DFT results

Crystal	Functional	Hole self-trapping energy [eV]	Depth of the self-trapped hole's level [eV]
orthorhombic calcium titanium trioxide	r²SCAN	0.47	1.37